* monoclinic HfO2 in P21/c, Si on Hf's site next to interstitial N, charge +2, spin 1/2, about C1 symmetry, nucleus: Hf with 7 O at 2.01 to 2.31 Å, 3.18 Å from the atom with the most spin: r2SCAN on HSE06 geometries site spin magnetisation (Voronoi-cell integration) 0.013 electrons
* 4H-SiC in P63mc, N on C's site next to Ti on Si's site, 4H polytype, charge 0, spin 1/2, on the hexagonal site of C and the quasi-cubic site of Si, about Cs symmetry, nucleus: C with 3 Si at 1.83 to 1.85 Å and 1 Ti at 2.02 Å, 2.02 Å from the atom with the most spin, mean of 2 alike: r2SCAN on HSE06 geometries site spin magnetisation (Voronoi-cell integration) -0.002 electrons
* Si, Se–F defect pair (Se_{Si}–Fᵢ), charge 0, spin 1/2, about Cs symmetry, nucleus: F with 1 Si at 1.62 Å, part of the defect, 3.13 Å from the atom with the most spin: DFT-HSE06 (remark: probably depends on the cell's size; sensitive to the k-mesh) site spin magnetisation (Voronoi-cell integration) 0.016 electrons, p-orbital spin population in the atom's PAW sphere 0.001 electrons